Computed values

When an O atom (in C9H22O4V; bonded to H and V; accepting 2 H bonds from O, donating an H bond to O) of the adsorbed product of the step O-H* + VO(OiPr)3 → O-V(OH)(OiPr)3* on α-cristobalite SiO2(101) with 4.9 Q³ silanols/nm² (0.61 nm⁻² coverage) is calculated with r2SCAN ΔSCF on r2SCAN+rVV10 geometries (remark: its lab check passed, but had no case like this; the product may have lower forms), the core-level O 1s binding energy (from the vacuum level of the adsorbate-free surface, calibrated to one measured line) is 537.10 eV, the core-level O 1s binding-energy shift (relative to the substrate's own line) is -0.87 eV, the initial-state part of the O 1s shift (relative to the substrate's own line) is 0.08 eV and the final-state (screening) part of the O 1s shift (relative to the substrate's own line) is -0.95 eV.
When the reaction CuI* + H* → Cu* + HI* on Al-terminated θ-CuAl2(001) precovered with 19.2 H per nm² (periodic surface cell of 1.46 square nanometres) is calculated with r2SCAN+rVV10//rev-vdW-DF2 (remark: the same calculation in rev-vdW-DF2 missed its lab check on clean surfaces' barriers; the layer rearranges into a higher form than its reference, and a lower one may exist; the path's real top is probably higher; only an estimate, as no saddle converged), the activation barrier from the separately adsorbed reactants is 2.04 eV.
When HfO2 (polar orthorhombic Pca2₁) doped with Gd on 6.25% of the cation sublattice and charge-balanced by vacancies on 1.56% of O sites (biaxially strained (-3%) (001) film, single Hf30Gd2O63 SQS, coherent polarization reversal through the tetragonal structure) is calculated with r2SCAN+rVV10, the mean travel of the anions relative to the cations is 0.570 Å and the effective charge of an anion over its travel is -2.05 e.
When 4H-SiC (space group P6₃mc) in which V replaces 2.78% of the C atoms (1.3×10²¹ cm⁻³) (supercell with periodic neutral dopants, hexagonal site, 4 nearest-neighbour Si, lattice vectors of the undoped host (r2SCAN), site symmetry m, scalar-relativistic (no SOC)) is calculated with r2SCAN (remark: not checked against measurements; another form is close in energy, and other methods may prefer it), the calculated mean energy of the third-lowest minority-spin impurity band in the gap (above the valence band edge) is 1.80 eV, the calculated bottom of the third-lowest minority-spin impurity band in the gap (above the valence band edge) is 1.72 eV, the calculated top of the third-lowest minority-spin impurity band in the gap (above the valence band edge) is 1.85 eV, the filling of the third-lowest minority-spin impurity band in the gap is 100 %, the share on V of the third-lowest minority-spin impurity band in the gap is 59 % and the share on V's neighbors of the third-lowest minority-spin impurity band in the gap is 14 %.
We ran r2SCAN on a Ga atom (bonded to 5 O at 1.89 to 2.04 Å) in amorphous InGaO_x (In/Ga = 1/1) (undefected host, quenched structure no. 7) (remark: such values missed their lab check; a learned potential made the glass) and found that its quadrupole coupling C_Q of ⁷¹Ga is 11.4 MHz and its field-gradient asymmetry η is 0.47.
We ran optB88-vdW//rev-vdW-DF2 on Si2H6* → 2 SiH3* on F-precovered Ru(0001) (11.8 F/nm²) (periodic surface cell of 1.02 square nanometres) (remark: not checked against measurements; it may split as it lands; an adsorbed state may be short-lived) and found that its reaction energy (each species adsorbed separately) is -0.46 eV.
We ran rev-vdW-DF2 on the band of the umbrella of CH3 bonded to C (mixed with the antisymmetric deformation of CH3 bonded to C; one mode per cell) at the reacting site after the step Pt(MeCp)Me3 → Pt(MeCp)Me2* + Me* on uncovered (111) face of iridium (slab model with a cell area of 1.0 nm²) (remark: not checked against measurements; other bonds also changed, which the equation doesn't show; the product may have lower forms) and found that its infrared intensity (per cell, field normal to the surface) is 1.8 km/mol.
When vacancy-trapped fluorine in Hf (hafnium) (space group P6_3/mmc) (vacancy creation plus F insertion beside 3 Hf, HF dissociating to supply F and give off H2) is calculated with r2SCAN (remark: not checked against measurements), the solution energy (without zero-point energy) is 0.72 eV and the solution energy (with zero-point energy) is 0.66 eV.
We ran PBEsol on HSE06 geometries on the F_O–Ga_Sn pair in tetragonal rutile tin dioxide (charge +1, spin 1/2, about Cs symmetry, nucleus: Sn with 6 O at 2.01 to 2.20 Å, 2.2 Å from the atom with the most spin) (remark: the isotropic part lacks core polarization) and found that its isotropic ¹¹⁹Sn hyperfine coupling a is 125 MHz and its axial ¹¹⁹Sn hyperfine coupling b (A∥ = a + 2b) is 3.16 MHz.
When interstitial O near the interface of HfO2/SiO2 on Si0.75Ge0.25(001) strained to Si (0.9 Å into the amorphous SiO2 from interface 1, the upper (001) face of Si0.75Ge0.25 against SiO2, bonded to 2 Si at charge 0, bonded to 2 Si at charge -2) is calculated with TASK (remark: one site in one model; shallow levels aren't counted; the defect moves or rebonds away from this site; its depth differs with its charge), the stable charge across the gap of Si0.75Ge0.25 is -2 e.
We ran TASK on r2SCAN geometries on GaP (F-43m) with Cd on 6.25% of the Ga sites (1.5×10²¹ cm⁻³) (periodic array of neutral dopants, at the undoped r2SCAN lattice, no spin-orbit coupling) (remark: not checked against measurements) and found that its band velocity relative to the undoped band's (corrected for the array's band folding, at the Fermi surface) is 0.94, its spectral weight kept by the unfolded band (at the Fermi surface) is 73 %, its share of the band on Cd (at the Fermi surface) is 6.8 % and its share of the band on the replaced atom before doping (at the Fermi surface) is 1.7 %.
When the surface reaction SiHCl3* → SiCl3* + H* over CoSi(100) (Co/Si termination) at an iPr-dad coverage of 0.6 per nm² (1.56 nm² cell, iPr-dad: 1,4-diisopropyl-1,4-diazabutadiene) is calculated with rev-vdW-DF2 (remark: this method missed its lab check on clean surfaces' barriers; the clean surface's value is doubtful; the clean surface's cell may differ in width), the energy of the transition state less that on the clean surface, both relative to the gas is -0.37 eV.
When the reaction In(CH3)2* → InCH3* + CH3* (decomposition of an adsorbed fragment; the group's CH3 moves to a surface Ge atom that is three or more bonds from its site, and its In atom bonds to a surface Ge atom that is two bonds from its site) at the two atoms of one dimer (Ge-In(CH3)2 and Ge-CH3) on otherwise bare Ge(001)-(2×1) (2.56 nm² simulation cell) is calculated with r2SCAN+rVV10 (remark: the reference surface relaxed to a lower form), the C-Ge distance at the transition state (a bond that the reaction forms) is 2.61 Å, the In-Ge distance at the transition state (a bond that the reaction forms) is 4.16 Å, the In-C distance at the transition state (a bond that the reaction breaks) is 2.29 Å and the lower bound on the transition state's imaginary frequency is 159 cm-1.
When the band of the torsion of OH bonded to Hf (one mode per cell) at the reacting site before the step O-H* + HfCl4 → O-HfCl3* + HCl on amorphous HfO2 with 6.7 OH per nm² (1.2 nm² cell) is calculated with PBEsol (remark: not checked against measurements; one small patch, and a learned potential made the glass), the infrared intensity (per cell, field normal to the surface) is 27 km/mol.
We ran r2SCAN+rVV10 on rescaled r2SCAN geometries on the bound B–vacancy pair, with the vacancy on the V site, in VSi2 (vanadium disilicide) (space group P6_222) (B with 4 Si and 3 V neighbors, incl. vacancy formation, μ_B from α-rhombohedral B, μ_V from pure V) (remark: not checked against measurements) and found that its solution energy (without zero-point energy) is 4.25 eV.
We ran one-shot HSE06 on r2SCAN+rVV10 orbitals and geometries on a Pbcn ZrO2 (011) slab in vacuum (7 cation layers) (indices in the a, b, c = 5.0, 5.6, 5.2 Å setting, adsorbate-free) (remark: not checked against measurements; the Pbcn crystal isn't quite a minimum; it may have no barrier to the lower form; only metastable; the k-mesh can miss a band edge) and found that its electron affinity (mean of both faces) is 1.38 eV.
When an O atom (bonded to 2 Ga and 1 Zn; 2.53 Å from the defect) at interstitial H (charge +1; as a hydroxyl; nearest metals Zn at 2.4 Å, Ga at 2.5 Å, Ga at 2.5 Å, In at 2.7 Å and In at 2.8 Å) in amorphous indium gallium zinc oxide with an atomic ratio of In:Ga:Zn = 1:4:1 is calculated with r2SCAN (remark: such values missed their lab check; a learned potential made the glass), the quadrupole coupling C_Q of ¹⁷O is 3.33 MHz and the field-gradient asymmetry η is 0.23.
We ran PBE0-D3(BJ)//ωB97X-D3(BJ) on the gas-phase dissociative electron attachment e⁻ + Ni(dmae)2 → Ni(dmae) + dmae⁻ (dmae: 2-dimethylaminoethoxo) (remark: not checked against measurements) and found that its thermochemical threshold energy at 0 K is 2.63 eV.
We ran PBEsol on r2SCAN geometries on vacancy-mediated Ge diffusion in ScAl (space group Pm-3m) (Ge_Sc + V_Sc start, lowest-energy pair with Ge on the Al site, rich limits from the elemental phases or spontaneous vacancy formation, competing phases ignored) (remark: the same calculation in r2SCAN missed its lab check; an upper bound; diffusion in real samples may be far faster) and found that its activation energy of diffusion with equilibrium vacancies (Sc-rich) is 2.02 eV and its activation energy of diffusion with equilibrium vacancies (Al-rich) is 1.09 eV.
We ran optB88-vdW//rev-vdW-DF2 on CH3CH2I on MeCp-covered Rh(111) (MeCp coverage 1.9 nm⁻²) (periodic surface cell of 1.57 square nanometres) (remark: the same calculation in rev-vdW-DF2 missed its lab check on clean surfaces) and found that its adsorption energy (negative if bound) is -1.18 eV.
When Mo(CH2CHCH2)Cp(CO)2 adsorbed on Mo(111) is calculated with optB88-vdW//rev-vdW-DF2 (remark: the same calculation in rev-vdW-DF2 missed its lab check; some starts fell apart, so it may be short-lived), the adsorption energy (negative if bound) is -4.61 eV and the formation energy (against Mo(s), CH4(g), H2O(g) and H2(g)) is 7.61 eV.
We ran r2SCAN-D4/SMD//B3LYP-D4 on the F⁻-mediated scission of Si-N in SiF2-NH of ring SiF2NH(SiH2NH) (cluster model for silicon nitride) in water (3 additional explicit water molecules, 1 M etchant, associative mechanism) (remark: this method missed its lab check) and found that its Gibbs energy of the product complex relative to the separated reactants (25 °C) is -124.1 kJ/mol.
When a free-standing (110) film of 6 cation layers cut from rutile (P42/mnm) GeO2 (2×1 cell, bare, doped with 2 N for O and 1 O vacancy per 36 Å² cell, dopants in the second cation layer) is calculated with r2SCAN+rVV10 (remark: not checked against measurements; the k-mesh can miss a band edge), the ionisation energy (face near the dopants) is 6.14 eV, the ionisation energy (far face) is 7.81 eV, the electron affinity (face near the dopants) is 5.29 eV, the electron affinity (far face) is 6.97 eV and the calculated band gap (counting any surface states) is 0.8 eV.
When the reaction Si-H + CH3OH → Si-OCH3 + H2 of one molecule with one Si-H bond in amorphous Si:H at 10 at.% H concentration (cell composition H12Si108) (one bond, 1.5 Å, low-TS site, attacked Si: H 1.50 Å, Si 2.32 Å, Si 2.36 Å, Si 2.37 Å, leaving H: 1 Si) is calculated with r2SCAN on r2SCAN+rVV10 geometries (remark: the same calculation in r2SCAN+rVV10 missed its lab check on reaction energies; a learned potential made the glass; some cells of the glass have a lower form), the reaction energy (from the free gas and the empty glass, with the by-product removed to the gas, negative if favourable) is -0.44 eV.